Simulation summary

Within HSE06 with spin–orbit coupling, electron carriers in orthorhombic IrS2 (space group Pnma) is found to have a (S²σ/τ)_max at T = 300 K of 5.6 ×10¹⁰ W/(m K² s), a (S²σ/τ)_max at T = 600 K of 16 ×10¹⁰ W/(m K² s) and a (S²σ/τ)_max at T = 900 K of 23 ×10¹⁰ W/(m K² s).

Within HSE06 with spin–orbit coupling, holes in the valence band of orthorhombic Ba4AsPO (space group Cmcm) is found to have a (S²σ/τ)_max at T = 300 K subject to abs(S) ≥ 100 μV/K of 6.1 ×10¹⁰ W/(m K² s).

Within r²SCAN with spin–orbit coupling, electron carriers in monoclinic Bi2Te4O11 (remark: The electrons are so heavy that they may hop rather than move in bands, which the calculation assumes) is found to have a (S²σ/τ)_max at T = 300 K of 4.4 ×10¹⁰ W/(m K² s), a (S²σ/τ)_max at T = 600 K of 6.0 ×10¹⁰ W/(m K² s) and a (S²σ/τ)_max at T = 900 K of 6.7 ×10¹⁰ W/(m K² s).

Electron carriers in orthorhombic Zn3Cs2S4 (space group Ibam) was studied in HSE06 with spin–orbit coupling, where its (S²σ/τ)_max at T = 300 K equals 4.5 ×10¹⁰ W/(m K² s) and its (S²σ/τ)_max at T = 900 K equals 33 ×10¹⁰ W/(m K² s).

Electron carriers in triclinic ScNH3Br3 (space group P-1) was studied in HSE06 with spin–orbit coupling, where its (S²σ/τ)_max at T = 600 K equals 7.1 ×10¹⁰ W/(m K² s) and its (S²σ/τ)_max at T = 900 K equals 7.2 ×10¹⁰ W/(m K² s).

Within HSE06 with spin–orbit coupling, electron carriers in hexagonal AuK5P2 (space group P63/mmc) is found to have a (S²σ/τ)_max at T = 900 K subject to abs(S) ≥ 100 μV/K of 12 ×10¹⁰ W/(m K² s).

Holes in the valence band of triclinic BaBi6O20P4 (space group P-1) was studied in r²SCAN with spin–orbit coupling, where its (S²σ/τ)_max at T = 900 K equals 14 ×10¹⁰ W/(m K² s).

Within HSE06 with spin–orbit coupling, holes in the valence band of triclinic CuC2NH2Br (space group P-1) is found to have a (S²σ/τ)_max at T = 300 K of 15 ×10¹⁰ W/(m K² s), a (S²σ/τ)_max at T = 600 K of 19 ×10¹⁰ W/(m K² s) and a (S²σ/τ)_max at T = 900 K of 21 ×10¹⁰ W/(m K² s).

Holes in the valence band of rhombohedral Al4Zr3C6 (space group R-3m) was studied in HSE06 with spin–orbit coupling, where its (S²σ/τ)_max at T = 300 K equals 0.066 ×10¹⁰ W/(m K² s), its (S²σ/τ)_max at T = 600 K equals 0.075 ×10¹⁰ W/(m K² s) and its (S²σ/τ)_max at T = 900 K equals 0.057 ×10¹⁰ W/(m K² s).

Within r²SCAN with spin–orbit coupling, electron carriers in orthorhombic CaBaGe (space group Pnma) (remark: The undoped crystal's own electrons and holes change the coefficient by 10 μV/K or more up to 10¹⁸ per cm³ at 600 K and up to 10¹⁹ at 900 K, and the second set's often at heavier doping and lower temperature too. Those values hang on the gap, and on giving electrons and holes the same relaxation time. r2SCAN usually makes a gap too narrow. HSE06 gives these bands a gap of 0.68 eV) is found to have a (S²σ/τ)_max at T = 600 K of 10 ×10¹⁰ W/(m K² s) and a (S²σ/τ)_max at T = 900 K of 18 ×10¹⁰ W/(m K² s).

Within r²SCAN with spin–orbit coupling, electron carriers in Co2Si-type Sr2Ge (remark: The undoped crystal's own electrons and holes change the coefficient by 10 μV/K or more up to 10¹⁹ per cm³ at 900 K, and the second set's often at heavier doping and lower temperature too. Those values hang on the gap, and on giving electrons and holes the same relaxation time. r2SCAN usually makes a gap too narrow) is found to have a (S²σ/τ)_max at T = 300 K of 7.2 ×10¹⁰ W/(m K² s).

Within HSE06 with spin–orbit coupling, holes in Sc4In2O9 (space group P-3c1) is found to have a (S²σ/τ)_max at T = 300 K of 18 ×10¹⁰ W/(m K² s), a (S²σ/τ)_max at T = 600 K of 28 ×10¹⁰ W/(m K² s) and a (S²σ/τ)_max at T = 900 K of 31 ×10¹⁰ W/(m K² s).

Within HSE06 with spin–orbit coupling, electron carriers in trigonal WSeS (space group P-3m1) is found to have a (S²σ/τ)_max at T = 300 K of 8.9 ×10¹⁰ W/(m K² s), a (S²σ/τ)_max at T = 600 K of 18 ×10¹⁰ W/(m K² s) and a (S²σ/τ)_max at T = 900 K of 28 ×10¹⁰ W/(m K² s).

Electron carriers in hexagonal Ti4AlN3 (space group P63/mmc) was studied in r²SCAN with spin–orbit coupling (remark: The undoped crystal's own electrons and holes change the coefficient by 10 μV/K or more up to 10²¹ per cm³ at 300 K, up to 10²¹ at 600 K and up to 10²¹ at 900 K, and the second set's often at heavier doping and lower temperature too. Those values hang on the overlap, and on giving electrons and holes the same relaxation time. r2SCAN can close a real gap. HSE06 gives these bands no gap), where its (S²σ/τ)_max at T = 300 K equals 13 ×10¹⁰ W/(m K² s), its (S²σ/τ)_max at T = 600 K equals 26 ×10¹⁰ W/(m K² s) and its (S²σ/τ)_max at T = 900 K equals 32 ×10¹⁰ W/(m K² s).

Within HSE06 with spin–orbit coupling, electron carriers in hexagonal Nb2SrBa3O9 (space group P63/mmc) is found to have a (S²σ/τ)_max at T = 300 K of 18 ×10¹⁰ W/(m K² s), a (S²σ/τ)_max at T = 600 K of 30 ×10¹⁰ W/(m K² s) and a (S²σ/τ)_max at T = 900 K of 35 ×10¹⁰ W/(m K² s).

Within r²SCAN with spin–orbit coupling, holes in the valence band of rhombohedral ordered Sn0.8Ge0.2Te0.8Se0.2 (space group R3m) (remark: The undoped crystal's own electrons and holes change the coefficient by 10 μV/K or more up to 10¹⁸ per cm³ at 300 K, up to 10¹⁹ at 600 K and up to 10²⁰ at 900 K, and the second set's often at heavier doping and lower temperature too. Those values, of which some even have their sign reversed, hang on the gap, and on giving electrons and holes the same relaxation time. r2SCAN usually makes a gap too narrow. HSE06 gives these bands a gap of 0.17 eV) is found to have a (S²σ/τ)_max at T = 300 K subject to abs(S) ≥ 100 μV/K of 2.4 ×10¹⁰ W/(m K² s) and a (S²σ/τ)_max at T = 600 K subject to abs(S) ≥ 100 μV/K of 46 ×10¹⁰ W/(m K² s).

Holes in the valence band of orthorhombic Hg3Cs2S4 (space group Ibam) was studied in HSE06 with spin–orbit coupling (remark: The holes are so heavy that they may hop rather than move in bands, which the calculation assumes), where its (S²σ/τ)_max at T = 300 K equals 11 ×10¹⁰ W/(m K² s).

Within HSE06 with spin–orbit coupling, holes in the valence band of α-V2Mg2O7 (space group P21/c) (remark: The holes are so heavy that they may hop rather than move in bands, which the calculation assumes) is found to have a (S²σ/τ)_max at T = 300 K of 8.3 ×10¹⁰ W/(m K² s), a (S²σ/τ)_max at T = 600 K of 11 ×10¹⁰ W/(m K² s) and a (S²σ/τ)_max at T = 900 K of 12 ×10¹⁰ W/(m K² s).

Within r²SCAN with spin–orbit coupling, holes in the valence band of orthorhombic LiCsSO4 (space group Pnma) is found to have a (S²σ/τ)_max at T = 900 K of 14 ×10¹⁰ W/(m K² s).

Within r²SCAN with spin–orbit coupling, holes in Al5C3N (space group P63mc) (remark: The undoped crystal's own electrons and holes change the coefficient by 10 μV/K or more up to 10¹⁸ per cm³ at 900 K, and the second set's often at heavier doping and lower temperature too. Those values hang on the gap, and on giving electrons and holes the same relaxation time. r2SCAN usually makes a gap too narrow. HSE06 gives these bands a gap of 1.62 eV) is found to have a (S²σ/τ)_max at T = 300 K of 13 ×10¹⁰ W/(m K² s), a (S²σ/τ)_max at T = 600 K of 27 ×10¹⁰ W/(m K² s) and a (S²σ/τ)_max at T = 900 K of 40 ×10¹⁰ W/(m K² s).

Within r²SCAN with spin–orbit coupling, holes in the valence band of trigonal ordered MgTe0.8Se0.2 (space group P3m1) is found to have a (S²σ/τ)_max at T = 300 K subject to abs(S) ≥ 100 μV/K of 1.2 ×10¹⁰ W/(m K² s) and a (S²σ/τ)_max at T = 600 K subject to abs(S) ≥ 100 μV/K of 11 ×10¹⁰ W/(m K² s).

Within HSE06 with spin–orbit coupling, holes in the valence band of orthorhombic LaCa3P2N (space group Immm) is found to have a (S²σ/τ)_max at T = 300 K of 11 ×10¹⁰ W/(m K² s), a (S²σ/τ)_max at T = 600 K of 32 ×10¹⁰ W/(m K² s) and a (S²σ/τ)_max at T = 900 K of 55 ×10¹⁰ W/(m K² s).

Electron carriers in trigonal ZnS (space group P3m1) was studied in r²SCAN with spin–orbit coupling, where its (S²σ/τ)_max at T = 300 K equals 1.5 ×10¹⁰ W/(m K² s), its (S²σ/τ)_max at T = 600 K equals 4.4 ×10¹⁰ W/(m K² s) and its (S²σ/τ)_max at T = 900 K equals 7.8 ×10¹⁰ W/(m K² s).

Holes in the valence band of tetragonal AuKSe2 (space group P4/mbm) was studied in HSE06 with spin–orbit coupling, where its (S²σ/τ)_max at T = 300 K equals 9.6 ×10¹⁰ W/(m K² s), its (S²σ/τ)_max at T = 600 K equals 33 ×10¹⁰ W/(m K² s) and its (S²σ/τ)_max at T = 900 K equals 53 ×10¹⁰ W/(m K² s).

Electron carriers in trigonal Bi2Ge2Se5 (space group P-3m1) was studied in r²SCAN with spin–orbit coupling (remark: The undoped crystal's own electrons and holes change the coefficient by 10 μV/K or more up to 10¹⁹ per cm³ at 600 K and up to 10²⁰ at 900 K, and the second set's often at heavier doping and lower temperature too. Those values, of which some even have their sign reversed, hang on the gap, and on giving electrons and holes the same relaxation time. r2SCAN usually makes a gap too narrow. HSE06 gives these bands a gap of 0.39 eV), where its (S²σ/τ)_max at T = 300 K equals 7.6 ×10¹⁰ W/(m K² s), its (S²σ/τ)_max at T = 600 K equals 25 ×10¹⁰ W/(m K² s) and its (S²σ/τ)_max at T = 900 K equals 41 ×10¹⁰ W/(m K² s).

Holes in hexagonal SrNiO3 (space group P63/mmc) was studied in HSE06 with spin–orbit coupling, where its (S²σ/τ)_max at T = 300 K equals 22 ×10¹⁰ W/(m K² s), its (S²σ/τ)_max at T = 600 K equals 46 ×10¹⁰ W/(m K² s) and its (S²σ/τ)_max at T = 900 K equals 56 ×10¹⁰ W/(m K² s).

Holes in C6H8O4Zn (space group P-1) was studied in HSE06 with spin–orbit coupling (remark: The holes are so heavy that they may hop rather than move in bands, which the calculation assumes), where its (S²σ/τ)_max at T = 300 K equals 4.8 ×10¹⁰ W/(m K² s), its (S²σ/τ)_max at T = 600 K equals 6.0 ×10¹⁰ W/(m K² s) and its (S²σ/τ)_max at T = 900 K equals 6.7 ×10¹⁰ W/(m K² s).

Holes in the valence band of orthorhombic HfAlCuS4 (space group Imma) was studied in HSE06 with spin–orbit coupling, where its (S²σ/τ)_max at T = 300 K equals 14 ×10¹⁰ W/(m K² s), its (S²σ/τ)_max at T = 600 K equals 37 ×10¹⁰ W/(m K² s) and its (S²σ/τ)_max at T = 900 K equals 58 ×10¹⁰ W/(m K² s).

Within HSE06 with spin–orbit coupling, holes in the valence band of trigonal LiKSO4 (space group P31c) is found to have a (S²σ/τ)_max at T = 600 K of 24 ×10¹⁰ W/(m K² s) and a (S²σ/τ)_max at T = 900 K of 22 ×10¹⁰ W/(m K² s).

Electron carriers in hexagonal Zn2Ba2Sb2O (space group P63/mmc) was studied in r²SCAN with spin–orbit coupling (remark: The undoped crystal's own electrons and holes change the coefficient by 10 μV/K or more up to 10¹⁸ per cm³ at 900 K, and the second set's often at heavier doping and lower temperature too. Those values hang on the gap, and on giving electrons and holes the same relaxation time. r2SCAN usually makes a gap too narrow. HSE06 gives these bands a gap of 0.85 eV), where its (S²σ/τ)_max at T = 300 K equals 12 ×10¹⁰ W/(m K² s), its (S²σ/τ)_max at T = 600 K equals 35 ×10¹⁰ W/(m K² s) and its (S²σ/τ)_max at T = 900 K equals 61 ×10¹⁰ W/(m K² s).

Within r²SCAN with spin–orbit coupling, holes in the valence band of rhombohedral Pb5I2F8 (space group R3m) is found to have a (S²σ/τ)_max at T = 300 K subject to abs(S) ≥ 100 μV/K of 2.7 ×10¹⁰ W/(m K² s) and a (S²σ/τ)_max at T = 600 K subject to abs(S) ≥ 100 μV/K of 5.3 ×10¹⁰ W/(m K² s).

Within HSE06 with spin–orbit coupling, electron carriers in orthorhombic SnLa2O2S3 (space group Pnma) is found to have a (S²σ/τ)_max at T = 300 K subject to abs(S) ≥ 100 μV/K of 2.7 ×10¹⁰ W/(m K² s).